Computed values

* C12H12Br2N2Zn [#2]: hybrid DFT (HSE06) computed Eg^dir 4.65 eV, bandgap calculated with spin–orbit coupling (SOC) 4.55 eV
* Nb4As3 [#63]: DFT (r2SCAN) (remark: metallic, and in good metals electrons carry most of the heat) longitudinal sound velocity vL 5.94 km/s, transverse speed of sound 3.23 km/s, mean sound speed 3.61 km/s, Debye temperature TD 414 K, minimum lattice thermal conductivity κ_min 1.0 W m⁻¹ K⁻¹
* C20H10Cl2N2O2 [P-1]: r²SCAN+rVV10 ΔE(VB1–VB2) 0.82 eV
* Rb4H3Cl [#65]: r²SCAN+rVV10 average QTAIM atomic volume of Rb 31.5 Å^3, average QTAIM atomic volume of H 22.8 Å^3, average QTAIM atomic volume of Cl 37.7 Å^3
* UTeI [#59]: r²SCAN+rVV10 net spin moment 0.0 μB per atom
* CsAgYBr5 [#15]: r²SCAN+rVV10 hole effective mass at 3° from the a axis 1.0 mₑ, effective mass of holes at 3° to the ab-plane normal 2.1 mₑ, hole mass along the b-axis 2.3 mₑ
* K3Fe2Se4 [Pnma]: r²SCAN+rVV10 formation enthalpy -1.0 eV/atom
* Y2TiS5 [Pnma]: DFT (r2SCAN) c-axis hole effective mass 0.44 mₑ, hole mass along the b-axis 0.64 mₑ, a-axis hole effective mass 0.96 mₑ
* NaTl2InBr4 [#10]: r²SCAN+rVV10 unsigned quadrupole coupling constant (QCC) of In 22.6 MHz, position of the highest-frequency peak in the indium NQR spectrum 3.65 MHz
* Sr2Ni2ZrS5 [#12]: DFT (r2SCAN) largest magnetic moment from the spin density integrated over an atomic sphere 0.73 μB
* Ca3La2Pt2 [#12]: DFT (r2SCAN) (remark: metallic, and in good metals electrons carry most of the heat) ratio of bulk to shear moduli (K/G) 2.46, longitudinal sound velocity vL 2.85 km/s, transverse speed of sound 1.46 km/s, mean sound speed 1.64 km/s, Debye temperature TD 155 K, minimum lattice thermal conductivity κ_min 0.33 W m⁻¹ K⁻¹
* CrZrSe3 [#148]: DFT (r2SCAN) shear modulus of elasticity 38.2 GPa, modulus of elasticity in tension 97.2 GPa, ν 0.27, volumetric mass density 5.58 g/cm³, bulk modulus −V(∂P/∂V) 71.4 GPa, universal anisotropy index A^U 0.26